Simulation summary

1. PtMg3 (space group Pm-3m): DFT (PBEsol) maximum phonon frequency at Γ (simulation cell) 338.9 cm-1, Poisson's ratio νH in the Hill approximation 0.288, longitudinal sound velocity vl (polycrystalline) 4.559 km/s, transverse acoustic velocity vT in polycrystalline form 2.486 km/s, θD from the mean sound velocity 318.0 K
2. ordered Zr1.5Ti1.5Sn (space group No. 187), superlattice, 1/1 stacking: MACE-MPA-0 (machine-learned potential) maximum phonon frequency at Γ (simulation cell) 179.2 cm-1
3. LiLuPdSi (space group No. 216): DFT (PBEsol) maximum phonon frequency at Γ (simulation cell) 375.0 cm-1, Poisson's ratio νH in the Hill approximation 0.303, longitudinal sound velocity vl (polycrystalline) 4.581 km/s, transverse acoustic velocity vT in polycrystalline form 2.436 km/s, θD from the mean sound velocity 324.8 K
4. Li4CaPbP2H2 (space group No. 38), superlattice, 1/1 stacking: SevenNet-0 (machine-learned potential) maximum phonon frequency at Γ (simulation cell) 953.5 cm-1
5. stannous tungstate (space group No. 109): CHGNet 0.3.0 (machine-learned potential) maximum phonon frequency at Γ (simulation cell) 634.6 cm-1
6. VAg2 (space group C2/m): PET-OMAD-S (machine-learned potential) maximum phonon frequency at Γ (simulation cell) 313.1 cm-1
7. Ba2Sr2AgAuO4F2 (space group No. 8), superlattice, 2/2 stacking: SevenNet-l3i5 (machine-learned potential) maximum phonon frequency at Γ (simulation cell) 521.8 cm-1
8. Mg2SnGeO6 (space group C2/m), 1 + 1 superlattice: rigid-ion Morse (force field) maximum phonon frequency at Γ (simulation cell) 828.0 cm-1
9. Sr2Au3Al4As (space group No. 115): PET-OMat-S (machine-learned potential) maximum phonon frequency at Γ (simulation cell) 295.1 cm-1
10. WPtPd (space group No. 44): EAM (force field) maximum phonon frequency at Γ (simulation cell) 168.9 cm-1
11. AgInSeS (space group No. 160), superlattice, 1/1 stacking: DFT (PBEsol) maximum phonon frequency at Γ (simulation cell) 222.0 cm-1
12. PNBrCl (space group No. 8), superlattice, 1/1 stacking: PET-MAD-S 1.6+D3(BJ) (machine-learned potential) maximum phonon frequency at Γ (simulation cell) 1236 cm-1
13. Na2SrSeS (space group No. 156), superlattice, 1/1 stacking: DFT (PBEsol) maximum phonon frequency at Γ (simulation cell) 214.8 cm-1
14. Ca2CdZnSe2S2 (space group Pmm2), 1 + 1 superlattice: PET-MAD-S 1.6+D3(BJ) (machine-learned potential) maximum phonon frequency at Γ (simulation cell) 291.7 cm-1
15. titanium orthosilicate (space group No. 109): PET-OMat-S (machine-learned potential) maximum phonon frequency at Γ (simulation cell) 847.6 cm-1
16. LaPdGe2 (space group No. 63): MACE-MPA-0 (machine-learned potential) maximum phonon frequency at Γ (simulation cell) 221.4 cm-1
17. BiSbNb2O8 (space group Cm), 1 + 1 superlattice: SevenNet-l3i5 (machine-learned potential) maximum phonon frequency at Γ (simulation cell) 871.8 cm-1
18. Fe6AlCd (space group No. 200), superlattice, 1/1 stacking: MACE-MPA-0 (machine-learned potential) maximum phonon frequency at Γ (simulation cell) 307.7 cm-1
19. Bi4TeSeS (space group No. 160), superlattice, 1/1 stacking: GFN1-xTB (tight binding) maximum phonon frequency at Γ (simulation cell) 279.0 cm-1
20. GeScBiS2Te2 (space group No. 44), superlattice, 1/1 stacking: PET-MAD-S 1.6 (machine-learned potential) maximum phonon frequency at Γ (simulation cell) 317.0 cm-1
21. Pb3SnS2Te2 (space group No. 8): MACE-MPA-0 (machine-learned potential) maximum phonon frequency at Γ (simulation cell) 176.4 cm-1
22. HfAuGa (space group No. 216): DFT (PBEsol) maximum phonon frequency at Γ (simulation cell) 176.1 cm-1, Poisson's ratio νH in the Hill approximation 0.321, longitudinal sound velocity vl (polycrystalline) 4.122 km/s, transverse acoustic velocity vT in polycrystalline form 2.117 km/s, θD from the mean sound velocity 261.4 K
23. W4B3C3 (space group No. 38), superlattice, 1/1 stacking: PET-OMat-S (machine-learned potential) maximum phonon frequency at Γ (simulation cell) 1663 cm-1
24. CaCl2 (space group P42/mnm): DFT (PBEsol) maximum phonon frequency at Γ (simulation cell) 249.0 cm-1
25. TiRhNi4 (space group F-43m): DFT (PBEsol) maximum phonon frequency at Γ (simulation cell) 438.8 cm-1, Poisson's ratio νH in the Hill approximation 0.295, longitudinal sound velocity vl (polycrystalline) 6.435 km/s, transverse acoustic velocity vT in polycrystalline form 3.470 km/s, θD from the mean sound velocity 508.8 K
26. Fe4PtNi (space group No. 191): EAM (force field) maximum phonon frequency at Γ (simulation cell) 323.5 cm-1
27. Ti3NbCu2 (space group No. 123): DFT (PBEsol) maximum phonon frequency at Γ (simulation cell) 257.4 cm-1
28. LiCu2Pd2In (space group No. 44), superlattice, 1/1 stacking: PET-MAD-S 1.6 (machine-learned potential) maximum phonon frequency at Γ (simulation cell) 323.1 cm-1
29. AgPO2 (space group No. 6): MACE-MPA-0+D3(BJ) (machine-learned potential) (remark: doubtful: it relaxed to a cell whose proportions differ from the given one's by over 8%) maximum phonon frequency at Γ (simulation cell) 1003 cm-1
30. CsKCAs2 (space group No. 8), superlattice, 1/1 stacking: PET-OMAD-S (machine-learned potential) maximum phonon frequency at Γ (simulation cell) 1096 cm-1
31. Mg2TiGeO6 (space group No. 12), superlattice, 1/1 stacking: rigid-ion Morse (force field) maximum phonon frequency at Γ (simulation cell) 834.1 cm-1
32. BaPtRuGe2 (space group No. 119): SevenNet-0 (machine-learned potential) maximum phonon frequency at Γ (simulation cell) 208.2 cm-1